| compound | symmetry | system | method | remark | enthalpy of formation [eV/atom] |
|---|---|---|---|---|---|
| SnCeO4 | P4/mmm | 1:1 superlattice | r²SCAN+D3(BJ)-ATM | - | -2.56 |
| BiCuSr2 | Fm-3m | - | r²SCAN | - | -0.55 |
| NiCoSi | Pnma | - | GGA-PBEsol | - | -0.58 |
| CaMgLa2Ga8 | P-4m2 | 1 + 1 superlattice | MACE-MPA-0 (machine-learned potential) | - | -0.42 |
| ordered K0.5Rb0.5EuO2 | P2/m | 1:1 superlattice | GGA-PBEsol | - | -2.44 |
| Al4PtNi | P4/mmm | 1:1 superlattice | r²SCAN | - | -0.71 |
| CoMnSi | P6_3/mmc | - | HSE | doubtful: it includes the strain energy of another functional's geometry | -0.17 |
| CdAgNaS2 | P3m1 | - | TPSS | - | -0.59 |